r2SCAN+rVV10 gives a bilayer of ZrSSe (Se-Zr-S from the bottom) on ZrSe2 in AbC BcA stacking (sites lettered from the bottom, anions in capitals, strained to a common lattice) (remark: not checked against measurements) a vacuum-aligned VBM at Γ (upper-side vacuum) of -5.837 eV, a share of the VBM partial charge density in layer 1 from the bottom of 99 %, a share of the VBM partial charge density in layer 2 from the bottom of 1 %, a conduction band edge at M with respect to the vacuum level above the slab of -5.184 eV, a CBM weight on layer 1 from the bottom of 54 % and a CBM weight on layer 2 from the bottom of 46 %.
TASK on r2SCAN geometries gives AlAs (F-43m) with Se on 1.56% of the As sites (3.4×10²⁰ cm⁻³) (periodic array of neutral dopants, at the undoped r2SCAN lattice, no spin-orbit coupling) (remark: not checked against measurements) a ratio of free-electron concentration to dopant concentration of 1.
GGA-PBEsol gives the band of the Si-O stretch of OH bonded to Hf and Si (one mode per cell) at the reacting site after the step Ta-O-H* + HfCl4 → Ta-O-HfCl3* + HCl (earlier: TaCl5 binds at O-H and loses Cl as HCl, then H2O replaces the grafted group's Cl with OH, releasing HCl (four times)) on α-cristobalite SiO₂(101) surface with 4.9 single silanol groups per nm² (cell area 1.6 nm²) (remark: not checked against measurements; the product may have lower forms) an integrated IR absorption intensity per cell, polarised along the surface normal of 17 km/mol.
DD-PBE0 on HSE06 geometries predicts that Ta_{Hf}-V_{O} in hafnium zirconate (Pc, #7) (polar orthorhombic phase, Hf and Zr in alternate (001) planes, charge 0, spin 1/2, on the O site with 2 Hf and 2 Zr at a mean 2.19 Å, about C1 symmetry, nucleus: Zr with 6 O at 2.07 to 2.36 Å, 3.27 Å from the atom with the most spin) (remark: not checked against measurements) has a C_Q(⁹¹Zr) of -19.9 MHz.
LAK on r2SCAN geometries predicts that a Zn atom (bonded to 4 O at 1.91 to 2.15 Å) in non-crystalline Ga-Zn oxide of metal composition Ga:Zn = 1:1 (melt-quench model no. 3, without defects) (remark: such values missed their lab check; a learned potential made the glass) has a C_Q(⁶⁷Zn) of 27.1 MHz.
HSE predicts that a W_{Zn} center in MgZn₇Se₈ (magnesium zinc selenide) (F4̄3m, #216) (alloy with ordered site occupancy, 4b crystallographic site with 4 adjacent selenium atoms, 2.47 Å away on average) has a spectral width of the emission at T = 300 K (h⁺ capture, initial q = +1) of 0.37 eV.
PW6B95-D3(BJ)//ωB97X-D3(BJ) predicts that an intermediate in the gas-phase ligand-exchange reaction Ti(CH₃)Cl₃ + AlI₃ → Ti(CH₃)Cl₂I + AlClI₂ (singlet state, after bond formation but before bond cleavage) (remark: not checked against measurements) has a relative enthalpy at 298 K (vs. separated reactants) of -66.2 kJ mol⁻¹.
rev-vdW-DF2 with HSE06 band edges gives La on Mg's site in Mg3CdTe4 (P-43m) (an ordered alloy, with the pure elements as reservoirs) (remark: not checked against measurements) a formation energy with the Fermi level at midgap of -0.34 eV and a q minimizing the formation energy E_f(q) at E_F = E_g/2 above the VBM of 1 e.
r2SCAN+rVV10 predicts that a vacuum-separated ZrO₂ (001) slab containing 6 cation planes and constructed from the non-centrosymmetric orthorhombic structure (space group Pca2_1) (polar axis along c, 1×2 supercell (53 Å²) with 2 OH⁻ adsorbed on the positive surface and 2 H⁺ on the negative surface, 2 Ga substituting for Zr and 1 oxygen vacancy, dopants in the outermost cation layer of the negative polar surface) (remark: not checked against measurements) has a mean Δ bond vector, doped vs undoped, cation layer 1 from the positive end of the polarization of 0.00 angstrom, a mean Δ bond vector, doped vs undoped, cation layer 2 from the positive end of the polarization of 0.01 angstrom, a mean Δ bond vector, doped vs undoped, cation layer 3 from the positive end of the polarization of 0.01 angstrom, a mean Δ bond vector, doped vs undoped, cation layer 4 from the positive end of the polarization of 0.04 angstrom, a mean Δ bond vector, doped vs undoped, cation layer 5 from the positive end of the polarization of 0.14 angstrom and a mean Δ bond vector, doped vs undoped, cation layer 6 from the positive end of the polarization of 0.51 angstrom.
HSE gives Al on Y's site next to F on O's site in cubic Y2O3 (Ia-3) (in its lowest form at each charge) (remark: the supercell may bias an open shell's anisotropy; not checked against measurements) a formation energy change ΔE_form of the defect in charge state 0 for a -1.5% hydrostatic change in cell volume of -147 meV, a strain-induced change in formation energy of the defect in charge state 0, most favourable orientation, (001) biaxial strain of -2% of -225 meV, an E_form(ε = -1%) − E_form(ε = 0), uniaxial σ ∥ [110], q = 0, lowest-energy orientation of -64 meV and an E_form(ε = +1%) − E_form(ε = 0), uniaxial σ ∥ [110], q = 0, lowest-energy orientation of 11 meV.
r2SCAN on HSE06 geometries predicts that Zr_{Hf}-Oᵢ in monoclinic hafnium(IV) oxide (charge +1, spin 1/2, about C1 symmetry, nucleus: O with 3 Hf at 2.05 to 2.13 Å and 1 O at 2.29 Å, 2.29 Å from the atom with the most spin) (remark: this charge is never the stable one) has a ¹⁷O nuclear quadrupole coupling e²Qq/h of 1.14 MHz and a spin density integrated over the atom's Voronoi cell of 0.114 electrons.
HSE06 (relaxed in HSE06) gives interstitial H in amorphous In-Ti oxide (In:Ti = 5:1) (155-atom sample no. 6) (remark: a learned potential made the glass; not checked against measurements; the RPA puts such levels lower in energy) a level depth E_C − ε(+1/-1) with each charge at its own most stable site (charge -1 limited to the hydride form) of -0.96 eV and a (+1/-1) charge transition level below the conduction band minimum, between the most stable site of each charge state of -0.50 eV.